Calculated properties

r²SCAN+rVV10 predicts that Zn0.67Mg0.33O with 2.08% cation-site Ce doping compensated by 2.08% cation-site vacancies in the layered-hexagonal (h-BN-type) phase, layers held planar (stress-free, one quasi-random Zn30Mg16CeO48 cell) has a mean Bader charge of Zn of 1.30 e, a mean Bader charge of Mg of 1.74 e, a mean Bader charge of Ce of 2.27 e and a mean Bader charge of O of -1.44 e.
r²SCAN+rVV10 predicts that the reaction AlMe2* → AlMe* + Me* (further dissociation; following AlMe3 → AlMe2* + Me*; the grafted Al is bonded to four Ta of the surface) on bare Ta(110) facet (1.23 nm² cell) (remark: the initial surface has a lower form) has a zero-point correction to the reaction energy of -0.02 eV.
HSE06-D3(BJ)//r²SCAN+rVV10 gives the etch step *Al + *OH + HCl(g) → *Al-Cl + H2O(g) (HCl turning OH into H2O; once the site has reacted with 1 HCl) on pristine amorphous Al2O3 (at a site with one Al that starts bonded to O at 1.78, O at 1.79, O at 1.86, O at 1.89 and O at 1.90 Å, 1.11 nm² cell) (remark: one patch of a glass that a learned potential made) a lowest unoccupied level of the slab (after the step, with any gaseous product gone, relative to vacuum) of -3.09 eV.
r²SCAN with semicore states gives an O atom (bonded to 2 Ga and 1 Zn at 1.81 to 1.98 Å) in amorphous oxide with a metal composition of In:Ga:Zn = 1:4:1 (defect-free, quenched sample 3) (remark: such values missed their lab check; a learned potential made the glass) a quadrupole coupling C_Q of ¹⁷O of 5.28 MHz.
r2SCAN predicts that an O atom (bonded to 3 Ga; to 4 Ga without the defect; 2.93 Å from the defect) at an O vacancy with one H 2.1 Å away (charge -1; as H on metal; the missing O was bonded to 3 Ga; the metals nearest to the vacant site are Ga at 1.5 Å, Ga at 1.7 Å, Ga at 2.5 Å, Ga at 3.5 Å and Zn at 3.5 Å) in amorphous Ga-Zn oxide (Ga:Zn = 5:1) (remark: such values missed their lab check; a learned potential made the glass; metals trap two of the electrons) has a quadrupole coupling C_Q of ¹⁷O of 3.94 MHz and a field-gradient asymmetry η of 0.26.
ωB97M-V/SMD//B3LYP-D4 gives the first transition state in the aqueous cleavage of the Ge-Ge bond of Ge(OH)-Ge at a corner of a ten-atom cage cut from germanium and capped with H, as on a (111) face (a cluster model of germanium) by OH⁻ (3 further explicit waters, etchant at 1 mol/L, direct path with no adduct; at this point: Ge-O forms and Ge-Ge breaks) (remark: the vibrations don't confirm a saddle) a Ge-Ge Wiberg bond order (bond to the leaving group) of 0.18, an intrinsic atomic orbital charge on the central Ge of 0.83 e, an intrinsic atomic orbital charge on the leaving Ge of -0.32 e and a Ge-O Wiberg bond order (forming bond) of 0.60.
HSE06 gives Ti on Al's site in Ga7AlAs8 [F-43m] (an ordered alloy) (remark: this method missed its lab check) a highest stable charge of 1 e and a lowest stable charge of -1 e.
rev-vdW-DF2//r²SCAN+rVV10 predicts that the reaction O-AlBr2* + NH3 → O-AlBr(NH2)* + HBr (co-reactant's ligand exchange; following O-H* + AlBr3 → O-AlBr2* + HBr; the grafted Al is bonded to one O and one OH of the surface) on α-cristobalite SiO2(101) with 4.9 single silanols per nm² (1.63 nm² cell) (remark: r2SCAN+rVV10 missed its lab check on barriers; a lower path may exist; the saddle covers only part of the step; the saddle may be that of another motion) has an activation barrier (from the adsorbed state) of 1.97 eV and a transition-state energy (relative to the separated reactants) of 0.82 eV.
harmonic transition-state theory on optB88-vdW//rev-vdW-DF2 gives the reaction TiCpCl3* → Ti(cyclo[CCHCHCHCH])Cl3* + H* on Al-terminated Al3Ti(110) precovered with 17.1 H per nm² (1.4 nm² cell) (remark: the same calculation in rev-vdW-DF2 missed its lab check on clean surfaces' barriers; the layer rearranges into a higher form than its reference, and a lower one may exist; the surface itself rearranges; the search may have missed a lower arrangement of the layer; may be too fast, as any rise to the separated fragments isn't counted) a log10 of the forward rate constant in s⁻¹ (200 °C) of 1.9, a log10 of the forward rate constant in s⁻¹ (300 °C) of 3.9 and a log10 of the forward rate constant in s⁻¹ (400 °C) of 5.3.
HISS predicts that an As vacancy with 2 added F near the interface of Al2O3 on As-terminated GaAs(001) (0.7 Å into the GaAs from interface 1, the upper As-terminated (001) face of GaAs against Al2O3) (remark: one site in one model; includes a wider rearrangement of the stack; the defect moves or rebonds away from this site; not checked against measurements) has a binding energy (positive if bound) relative to 2 free F atoms (charge -1 before and after) of 11.63 eV, a binding energy (positive if bound) relative to 2 free F atoms (Fermi level at mid-gap of GaAs) of 12.27 eV and a binding energy (positive if bound) relative to 2 free F atoms (Fermi level at the CBM of GaAs) of 11.63 eV.
r²SCAN + T-matrix gives the magnesium interstitial in indium gallium zinc oxide [R3m] (ordered model, charge +2) (remark: not checked against measurements; the defect's scattering is probably a little low; a charged defect's resonance can depend on the cell's size; the real, disordered material conducts heat much less well) a lowest resonant phonon-scattering frequency (sharp or broad, from the scattering phase shifts) of 2.6 THz.
RPBE//rev-vdW-DF2 gives *CH2CHCH → *CH2CCH + *H over Rh(100) (remark: not checked against measurements) a reaction energy (each species adsorbed separately) of -0.32 eV.
optB88-vdW on rev-vdW-DF2 geometries predicts that an ordered monolayer of the thiol C12H23F3S (R-SH → RS* + H*, R = 12,12,12-trifluorododecyl, H* on a surface anion) on bare TiO2(110) in the rutile structure (3.92 molecules per nm², 3 per cell) (remark: not checked against measurements; sensitive to the slab's thickness; not every molecule is bonded to the surface; protons moved, so the layer isn't quite the equation's product) has a reaction energy per molecule (from the uncoated surface and the gas, negative if favourable) of -2.11 eV.
DD-r²SCAN predicts that a missing sulfur atom complexed with aluminum on the zinc site in zincblende zinc sulfide [F-43m] (in its lowest form at each charge) (remark: not checked against measurements) has a lowest principal value of the elastic dipole (positive if it expands the crystal) (charge -1, Fermi level at the valence band top) of -12.5 eV, a middle principal value of the elastic dipole (positive if it expands the crystal) (charge -1, Fermi level at the valence band top) of -11.9 eV and a highest principal value of the elastic dipole (positive if it expands the crystal) (charge -1, Fermi level at the valence band top) of -2.7 eV.
ωB97M-V/SMD//B3LYP-D4 gives the second transition structure for Nb-N bond cleavage by HF in aqueous solution, NbO(OH)2-NHNbO(OH)2 cluster for the oxidised surface of a nitride of Nb (3 further explicit waters, etchant at 1 mol/L, a path on which the metal first binds the new group; at this point: H transfer) a Nb-N Wiberg bond order (bond to the leaving group) of 0.36, an intrinsic atomic orbital charge on the central Nb of 1.80 e and an intrinsic atomic orbital charge on the leaving N of -0.95 e.
LAK on r²SCAN geometries gives an H atom (of a hydroxyl; nearest O at 1.016 and 1.58 Å; its O has Ga at 1.87 Å (which has 4 O), Ga at 1.89 Å (5 O)) at interstitial H (charge +1; as a hydroxyl; nearest metals Ga at 2.3 Å, Ga at 2.6 Å, In at 2.7 Å, Ga at 2.8 Å and In at 3.0 Å) in amorphous In-Ga-Zn oxide (In:Ga:Zn = 1:2:1) (remark: such values missed their lab check, which had only other elements; a learned potential made the glass) a quadrupole coupling C_Q of ²H of 0.155 MHz and a field-gradient asymmetry η of 0.12.
HSE06-D3(BJ)//r²SCAN+rVV10 with a CCSD(T) cluster correction predicts that the etch step (*Si)GeH2(OH) + HF(g) + H2O(g) → *SiH + GeH2F(OH)(g) + H2O(g) (HF breaking the last Ge-Si back bond, with H2O as the proton's relay) on Si(111) surface with each topmost Si atom bonded to one H atom (1.15 nm² cell) (remark: r2SCAN+rVV10 missed its lab check on barriers; a higher saddle may lie on the way; a lower path may exist; the reference surface relaxed to a lower form; the saddle covers only part of the step) has an activation barrier (from the adsorbed state) of 2.06 eV, a transition-state energy (relative to the separated reactants) of 1.21 eV and a reverse barrier (from the adsorbed products) of 1.88 eV.
r²SCAN+rVV10 gives one adsorbed Nb atom on an Al(100) substrate (remark: this method missed its lab check on metal adatoms; the adatom is metastable, as it's lower once it enters or rearranges the surface; functionals disagree on its spin) an adsorption energy from the free atom (negative if bound) of -4.379 eV.
r²SCAN on r²SCAN+rVV10 geometries gives the reaction Se-Se + H2O → Se-OH + H-Se of one molecule with one Se-Se bond in amorphous As2Se3 (at one 2.37 Å bond picked as typical, with the attacked Se bonded to 1 Se and 1 As, and the leaving Se to 1 Se and 1 As at an angle of 101° to the bond) (remark: not checked against measurements; a learned potential made the glass) an energy of the molecule beside the bond before it reacts (relative to the free gas and the empty glass) of -0.09 eV.
r2SCAN predicts that an In atom (bonded to 6 O; 3.84 Å from the defect) at an O vacancy with one H 4.0 Å away (charge -1; as H on metal; the missing O was bonded to 2 In and 2 Zn; the metals nearest to the vacant site are In at 1.3 Å, In at 1.7 Å, In at 2.8 Å, Zn at 3.8 Å and Ga at 3.8 Å) in amorphous oxide with a metal composition of In:Ga:Zn = 3:1:2 (remark: such values missed their lab check, which had only other elements; a learned potential made the glass; metals trap two of the electrons, and in HSE06 such forms are almost never as stable as charge +1) has a quadrupole coupling C_Q of ¹¹⁵In of -161 MHz and a field-gradient asymmetry η of 0.23.
r²SCAN on HSE06 geometries predicts that the lithium interstitial complexed with copper on the zinc site in zinc oxide (charge +1, spin 1/2, about C1 symmetry) has a net spin on all the Cu atoms of 0.65 electrons, a net spin on all the Li atoms of 0.00 electrons, a net spin on all the O atoms of 0.32 electrons and a net spin on all the Zn atoms of 0.03 electrons.
B3LYP-D4/C-PCM predicts that the second transition state in the aqueous cleavage of the Si-O bond of Si(OH)2F-OSiH3 (a cluster model of SiO2) by H3PO4 (2 further explicit waters, etchant at 1 mol/L, associative path; at this point: H transfer) has a Si-O distance (bond to the leaving group) of 1.838 Å and a magnitude of the imaginary frequency of 552 cm-1.
r2SCAN predicts that magnesium on the gallium site complexed with beryllium on the gallium site in gallium nitride (net spin 0 μB at charge 0 and 1 μB at charge -1) (remark: one charge is never the lowest (negative U); the spin is unsure; one charge would lose its carrier to a band) has a mass-weighted displacement ΔQ between the charge states (0/-1) of 5.31 amu^½ Å and a largest displacement of an atom between the charge states (0/-1) of 0.78 Å.
HSE06 on r²SCAN geometries predicts that an In atom (bonded to 5 O; 3.39 Å from the defect) at an O vacancy (charge +2; the missing O was bonded to 3 In and 1 Zn; nearest metals Zn at 1.3 Å, In at 2.3 Å, In at 2.4 Å, In at 2.9 Å and Zn at 3.2 Å) in amorphous oxide of In and Zn in the atomic ratio 5:1 (remark: such values missed their lab check, which had only other elements; a learned potential made the glass; includes a lasting rearrangement of the glass) has a quadrupole coupling C_Q of ¹¹⁵In of 164 MHz.
r2SCAN gives an O atom (bonded to 2 In and 1 Ga; 2.84 Å from the defect) at an O vacancy with one H 2.7 Å away (charge -1; as H on metal; the missing O was bonded to 2 In and 1 Ga; the metals nearest to the vacant site are In at 1.5 Å, Ga at 1.7 Å, In at 2.9 Å, Zn at 3.2 Å and In at 3.3 Å) in amorphous oxide with a metal composition of In:Ga:Zn = 3:1:1 (remark: not checked against measurements; a learned potential made the glass; metals trap two of the electrons, and in HSE06 such forms are almost never as stable as charge +1; includes a lasting rearrangement of the glass; without the cell's charged background, about 0.2 eV higher per unit of positive charge; with the core hole its sign may differ) an initial-state O 1s binding-energy shift (relative to its element's mean in the defect-free film) of 0.08 eV and an initial-state O 1s binding-energy shift (relative to the same atom without the defect) of 0.00 eV.
r²SCAN+rVV10 gives rutile TiO2 with 1 Ti replaced by Sc and 1 interstitial lithium in a supercell of 16 formula units (lowest arrangement found, stress-free, space group P1, the ideal rutile cell's axes a ≤ b) (remark: this method missed its lab check; the rutile cell can't hold a distortion that may lower it; undoped rutile TiO2 comes out much too soft) a soft-mode frequency along a of 66 cm-1, a soft-mode frequency along b of 85 cm-1, a soft-mode frequency along c of 67 cm-1, a soft-mode share of the ionic permittivity along a of 0.18, a soft-mode share of the ionic permittivity along b of 0.10 and a soft-mode share of the ionic permittivity along c of 0.11.
r²SCAN+rVV10 predicts that the etch step (*Ge)SiCl3 + Cl(g) → *Ge• + SiCl4(g) (Cl• breaking the last Si-Ge back bond, from the Si side; once the site has reacted with 2 Cl2) on 2×1-reconstructed Si0.5Ge0.5(100) surface, one Cl per dimer atom (at a site where one Si atom starts bonded to Cl at 2.07, Cl at 2.07, Cl at 2.09, Cl at 2.68, Ge at 2.55 Å, 1.22 nm² cell) (remark: includes the strain of a crowded layer; one random arrangement of the alloy; without the halogen atom's spin-orbit coupling) has a zero-point correction to the transition-state energy (relative to the separated reactants) of 0.01 eV and a zero-point correction to the adsorption energy before reaction of 0.01 eV.
r2SCAN gives lithium diffusing by the vacancy mechanism in ruthenium monosilicide [Pm-3m] (on Ru's site, paired with a vacancy of Ru) a Bader charge of Li (at the transition state) of 0.84 e, a magnetic moment of Li (at the transition state) of 0 μB, a relaxation volume (at the transition state) of 3.3 Å³, a shortest Li-Si distance (at the transition state) of 2.52 Å and a shortest Li-Ru distance (at the transition state) of 2.82 Å.
PBEsol ΔSCF on r²SCAN+rVV10 geometries predicts that a surface Hf atom (bonded to 6 O, and to C of the adsorbate; 1.2 Å below the adsorbate-free surface's top heavy atom) beside intact adsorbed HfCp(NMe2)3 on hydroxylated monoclinic HfO2(001) surface (7.6 bridging OH/nm²) (coverage 0.95 per nm²) (remark: its lab check passed, but had no case like this; partly dissociated, with a bond stretched by over 18%; at best metastable, as a reacted form is lower; less sure for a transition metal in a compound) has a core-level Hf 4f7/2 binding-energy shift (relative to the substrate's own line) of -0.30 eV.
r2SCAN gives an In atom (bonded to 5 O; 2.55 Å from the defect) at interstitial H (charge +1; as a hydroxyl; nearest metals Ga at 2.4 Å, Ga at 2.5 Å, In at 2.6 Å, In at 2.6 Å and In at 2.7 Å) in amorphous In-Ga oxide (In:Ga = 1:1) (remark: such values missed their lab check, which had only other elements; a learned potential made the glass) a quadrupole coupling C_Q of ¹¹⁵In of 314 MHz and a field-gradient asymmetry η of 0.58.
rev-vdW-DF2 predicts that HCOOH* dissociation into HCO* and OH* on Mo(321) with 2.7 preadsorbed CH2CHCH2 per nm² (1.11 nm² cell) (remark: not checked against measurements) has a reaction energy (each species adsorbed separately) of -1.53 eV.
r²SCAN+rVV10 predicts that the reaction Sc* + PEt3(g) → Sc(PEt3)* at a top Sc atom (originally bonded to 5 F) on five-coordinate site of ScF3(100) (1.62 nm² cell) (remark: not checked against measurements; includes a rearrangement of the surface) has a reaction energy of the ligand's uptake of -1.86 eV.